Simulation summary

## orthorhombic BaCN2 (Pnnm)
r2SCAN+rVV10 results
formation energy from the elements: -1.0 eV atom⁻¹
experiment: BaCN2 (phase not stated): formation enthalpy -63.6 kcal/mol (298 K)

## hexagonal ZnAl3As4 (P63mc)
DFT-r2SCAN results
formation energy from the elements: -0.4 eV atom⁻¹

## rhombohedral Ba2Pd6Cd (R-3m)
DFT-r2SCAN results
formation energy from the elements: -0.6 eV atom⁻¹

## orthorhombic Lu2S3 (Pnma)
DFT-r2SCAN results
formation energy from the elements: -2.3 eV atom⁻¹

## Th3BS (P3m1)
r2SCAN+rVV10 results
formation energy from the elements: -0.8 eV atom⁻¹

## tetragonal Ba3Mg2 (P4/mbm)
DFT-PBEsol results
formation energy from the elements: 0.0 eV atom⁻¹

## monoclinic CsLiY2O4 (P2/m)
DFT-r2SCAN results
formation energy from the elements: -3.0 eV atom⁻¹

## PbSiO4 (I41/amd)
DFT-r2SCAN results
formation energy from the elements: -1.9 eV atom⁻¹